n = 2 Ruddlesden–Popper Sr3Ti2O7, (001) surface / r²SCAN+rVV10 / surface energy: 0.9 J/m²
SrDyCuSe3 (space group Pnma, #62) / a search for surface states (r²SCAN) (remark: 4f levels left out) / computed reach of empty surface states into the gap: 0.00 eV / computed reach of filled surface states into the gap: 0.65 eV / computed part of the gap that surface states fill: 0.65 eV
chalcopyrite ZnSnAs2 (space group I-42d, #122), start: r²SCAN / GW (G₀W₀@r²SCAN) / computed band gap: 0.7 eV [measured: band gap = 0.73 eV (chalcopyrite, 300 K)]
Cu2ZnSiTe2S2 (space group Fmm2, #42), (111) surface / r²SCAN / surface energy: 0.3 J/m²
BaAg7Au8F32 (space group I422, #97) / PBE0 / energy of formation: -1.3 eV per atom
WO2F2 (space group Pmc21, #26) / HSE / computed band gap: 3.8 eV
HfTe2 (space group P-3m1, #164) / vdW-DF3-opt2 / net moment: 0.0 μB per atom
BaTiN2 (space group Cmce) / r²SCAN / computed band gap: 1.6 eV